[rev-vdW-DF2] SnSSe (space group P63mc, #186), As_Se center, biaxially strained by +1.6% in the ordered crystal's own (0001) plane, 1 out of 8: net spin moment of the cell = 1 μB, largest spin moment on one atom = 0.209 μB
[GGA-PBEsol] ordered Sn0.5Si0.5O2 (space group Cmmm, #65), neutral V_Si center, calculated in a cell of 24 atoms: net spin moment of the cell = 3.969 μB, largest spin moment on one atom = 0.488 μB